First-principles data

Li₂Tl₂USe₄ (C2/m, monoclinic) | r2SCAN+rVV10 shifted to the HSE06 gap | RI at 589 nm (vibration direction 3° from a) 2.56 | refractive index n for 589 nm light polarised almost normal to the a–b plane 2.64 | index of refraction along b at a wavelength of 589 nm 2.68
BaCa₂RhIn (P4/mmm, tetragonal) | r2SCAN | magnetic moment per atom 0.19 Bohr magnetons per atom